Calculations on the Mg_Al defect in ZrAl3 (I4/mmm) (Al 4d site, D0_23 structure) with RPBE (remark: not checked against measurements) yield a formation energy above that of the most favorable Mg site, at the Al-rich extreme where the formation energy of a native defect falls to zero of 0.93 eV, a formation energy above that of the most favorable Mg site, at the Zr-rich extreme where the formation energy of a native defect falls to zero of 0.00 eV and a formation energy relative to the most stable Mg site, at the midpoint of the chemical potential range of 0.00 eV.
With RPBE, we obtain for the Mg_Al defect in Al2Cu (I4/mcm) (remark: not checked against measurements) a formation energy above that of the most favorable Mg site, at the Cu-rich extreme where the formation energy of a native defect falls to zero of 0.00 eV, a formation energy above that of the most favorable Mg site, at the Al-rich extreme where the formation energy of a native defect falls to zero of 0.00 eV and a formation energy relative to the most stable Mg site, at the midpoint of the chemical potential range of 0.00 eV.
Calculations on the Mg_Cu defect in AlCu (C2/m) (Cu sublattice 4i, first neighbor Al, first-neighbor distance 2.38 Å, cell choice β = 125°) with DFT (r2SCAN) (remark: not checked against measurements) yield a formation energy above that of the most favorable Mg site, at the Cu-rich extreme where the formation energy of a native defect falls to zero of 1.56 eV, a formation energy above that of the most favorable Mg site, at the Al-rich extreme where the formation energy of a native defect falls to zero of 0.66 eV and a formation energy relative to the most stable Mg site, at the midpoint of the chemical potential range of 1.11 eV.
Calculations on the Mg_Ru defect in AlRu (Pm-3m) with DFT (r2SCAN) (remark: not checked against measurements) yield a formation energy above that of the most favorable Mg site, at the Ru-rich extreme where the formation energy of a native defect falls to zero of 0.69 eV, a formation energy above that of the most favorable Mg site, at the Al-rich extreme where the formation energy of a native defect falls to zero of 0.00 eV and a formation energy relative to the most stable Mg site, at the midpoint of the chemical potential range of 0.00 eV.